{"compound": "Ir", "space_group": "Fm-3m", "system": "cleavage through a sheet of Ti on Ir sites in the (111) plane, 3.91 Ti per nm² or 1 per 4 primitive cells of the plane, neutral cell, cut between atomic planes 2.22 Å apart", "method": "PBEsol on rescaled r2SCAN geometries", "remark": "not checked against measurements", "relaxed W_sep (total for the two surfaces) [J m-2]": 5.57}
{"compound": "cubic Cu (copper)", "space_group": "Fm-3m", "system": "cleavage fracture on a (111) plane decorated with Mn_Cu substitutional defects, manganese sheet concentration 18.09/nm², equivalent to 1 in each primitive planar cell, neutral supercell, split at an interlayer distance of 2.06 Å", "method": "r²SCAN", "remark": "not checked against measurements", "relaxed W_sep (total for the two surfaces) [J m-2]": 3.41}
{"compound": "cubic Nb (niobium metal)", "space_group": "Im-3m", "system": "brittle cleavage on a (110) plane containing an interstitial hydrogen layer, hydrogen sheet concentration 3.24/nm², equivalent to 1 in every 4 primitive planar cells, neutral supercell, split at an interlayer distance of 2.34 Å", "method": "r2SCAN+rVV10 on r2SCAN geometries", "remark": "not checked against measurements", "relaxed W_sep (total for the two surfaces) [J m-2]": 4.69}